DFT results

Mo2W2Se7Te (space group P3m1), (0001)-plane biaxial strain: +1% by HSE06@PBE → calculated band gap 1.02 eV
ordered MgS0.5Se0.5 (space group P-4m2), +1.6% [001] uniaxial strain, lateral dimensions fixed by DFT (LDA) → calculated band gap 2.70 eV
ordered Sn0.5Ge0.5 (space group R-3m), +3% (0001) biaxial strain, out-of-plane dimension fixed by DFT-PBEsol → calculated band gap 0.00 eV
ScTeCl, 2D sheet by PW91 → calculated band gap 2.04 eV